| compound | functional | remark | minimum adatom–Ru distance at the TS of the lowest-barrier hop [Å] | height h at the TS of the most favorable hop, above the top atom of the clean surface [Å] | q_Bader at the saddle point of the easiest hop [e] | adatom spin moment magnitude (Hirshfeld) at the lowest-barrier hopping saddle point [Bohr magnetons] |
|---|---|---|---|---|---|---|
| Ru adatom (single) on Ru(0001), top layer Ru_3Si in composition | DFT-PBEsol | the added element's arrangement is assumed | 2.26 | 1.64 | -0.08 | 0.00 |